We ran DFT-HSE06 on Ag2MnSb2S6 in C2/m and found that its calculated band gap Eg is 0.0 eV.

When FrK₂At₃ in P3̄m1 is calculated with DFT-HSE06, the calculated band gap Eg is 3.8 eV.